{"compound": "niobium tungsten titanium silicide Nb₂WTiSi₄", "space_group": "Pmm2, orthorhombic", "system": "molybdenum substitutional on tungsten, 1 in 4", "method": "HSE12s", "D(E) averaged from about 0.4 eV below to about 0.4 eV above EF [states/eV per atom]": 0.370}
{"compound": "HfSnS3Te", "space_group": "Cm", "system": "neutral S-on-Te antisite (next to 3 Hf), 24-atom cell", "method": "rVV10", "D(E) averaged from about 0.4 eV below to about 0.4 eV above EF [states/eV per atom]": 0.142}
{"compound": "MnAgZn", "space_group": "P4/nmm", "system": "neutral Zn vacancy, 24-atom cell", "method": "r2SCAN", "D(E) averaged from about 0.4 eV below to about 0.4 eV above EF [states/eV per atom]": 0.371, "spin polarization near the Fermi level [%]": -13.44, "total spin magnetic moment of the cell [μB]": 27.55, "largest atomic spin magnetic moment [μB]": 3.562}
{"compound": "intermetallic Pd₈AgZn₂", "space_group": "C2/m, monoclinic", "method": "WC", "D(E) averaged from about 0.4 eV below to about 0.4 eV above EF [states/eV per atom]": 0.817}
{"compound": "NbW3S6Te2", "space_group": "Cm", "method": "MS0", "D(E) averaged from about 0.4 eV below to about 0.4 eV above EF [states/eV per atom]": 0.275}
{"compound": "intermetallic ZrTa₂Ir₂Ga₂", "space_group": "R3̄m, rhombohedral", "system": "neutral vacant iridium site, 28-atom cell", "method": "HSE06", "D(E) averaged from about 0.4 eV below to about 0.4 eV above EF [states/eV per atom]": 0.389}
{"compound": "vanadium gallium boride V₅GaB₂", "space_group": "I4/mcm, tetragonal", "system": "neutral hydrogen interstitial, 32-atom cell", "method": "SCAN+rVV10", "D(E) averaged from about 0.4 eV below to about 0.4 eV above EF [states/eV per atom]": 0.521}
{"compound": "hafnium molybdenum nitride HfMoN", "space_group": "P4/nmm, tetragonal", "system": "zirconium substitutional on hafnium, 12.5% Zr", "method": "vdW-DF-cx", "D(E) averaged from about 0.4 eV below to about 0.4 eV above EF [states/eV per atom]": 0.413}
{"compound": "magnesium copper tin telluride MgCu₂SnTe₄", "space_group": "P4̄2m, tetragonal", "system": "cadmium substitutional on copper, 12.5% Cd", "method": "LDA", "D(E) averaged from about 0.4 eV below to about 0.4 eV above EF [states/eV per atom]": 0.190}
{"compound": "Y6AsS5", "space_group": "C2/m", "method": "r2SCAN+SOC", "D(E) averaged from about 0.4 eV below to about 0.4 eV above EF [states/eV per atom]": 0.397}
{"compound": "BaNbAs", "space_group": "P4/nmm", "system": "neutral As vacancy, 48-atom cell", "method": "BEEF-vdW", "D(E) averaged from about 0.4 eV below to about 0.4 eV above EF [states/eV per atom]": 0.536}
{"compound": "Ti5In2", "space_group": "C2/m", "system": "Tl substituting for In, 1 in 8", "method": "HSE06", "D(E) averaged from about 0.4 eV below to about 0.4 eV above EF [states/eV per atom]": 0.646}